DFT results

[r2SCAN] Y₃NiSn₂ (Pnma): formation energy from the elements = -0.77 eV/atom
[r2SCAN+rVV10] KLiSc₂Te₄ (R3̄m): formation energy from the elements = -1.43 eV/atom
[r2SCAN+rVV10] Hf₂Pt₂SnGe (Pmn2₁): formation energy from the elements = -0.82 eV/atom
[r2SCAN] Ni₂GeP (Pbca): formation energy from the elements = -0.36 eV/atom
[r2SCAN+rVV10] Li₃Sr₄CuAs₄ (P6₃/mmc): formation energy from the elements = -1.13 eV/atom
[r2SCAN+U] K₂CuV₂O₆(O₂) (Pc): formation energy from the elements = -1.93 eV/atom
[r2SCAN] CaTi₂O₅ (Pnma): formation energy from the elements = -3.37 eV/atom
[r2SCAN] Ti₈C₇N (P4₃32): formation energy from the elements = -1.12 eV/atom